Calculated properties

Task: estimate the DFT-r2SCAN result for substitutional Co on the Si site (CoSi) in orthorhombic TiSi in #62 (remark: not checked against measurements).
Answer: heat of solution of cobalt (references: bulk Co and bulk Si) 1.32 eV

Task: estimate the r2SCAN+rVV10//rev-vdW-DF2 result for Si2H6 adsorbed on Si-terminated Mo3Si(110) precovered with 5.9 I per nm² (1.35 nm² cell) (remark: the same calculation in rev-vdW-DF2 missed its lab check on clean surfaces; it may split as it lands; an adsorbate has partly split; it binds differently on the clean surface).
Answer: change in adsorption energy relative to the clean surface (positive = weaker binding) 1.58 eV